Computed values

| Crystal | Space group | Method | Remark | Result |
|---|---|---|---|---|
| trigonal Sr3Mn2MoO9 | P-3m1, no. 164 | r2SCAN+U | metallic, and in good metals electrons carry most of the heat | bulk over shear modulus 1.84; longitudinal sound speed 6.99 km/s; transverse sound speed 3.93 km/s; mean sound speed 4.37 km/s; Debye temperature 565 K; minimum lattice thermal conductivity 1.6 W/(m K) |
| monoclinic Sr2ScHfAs4 | P2/m, no. 10 | r2SCAN+rVV10 | - | states at the Fermi level per eV per atom of its element (Sr 4d) 0.16; states at the Fermi level per eV per atom of its element (Sc 3d) 0.15; states at the Fermi level per eV per atom of its element (Hf 5d) 0.14; states at the Fermi level per eV per atom of its element (As 4s) 0.005; states at the Fermi level per eV per atom of its element (As 4p) 0.44 |
| cubic RbUS3 | Pm-3m, no. 221 | r2SCAN+rVV10 | - | electron density of states mass 6.1 m_e; effective density of conduction states at 300 K 3.8e+20 per cm³; distance to the next conduction band of its spin 0.00 eV; hole mass 0.60 m_e; hole density of states mass 3.1 m_e; effective density of valence states at 300 K 1.4e+20 per cm³ |
| tetragonal Cs2CaCuCl6 | I4/mmm, no. 139 | r2SCAN+rVV10 | - | electron mass (in the ab plane) 7.3 m_e; electron mass (along c) 5.9 m_e |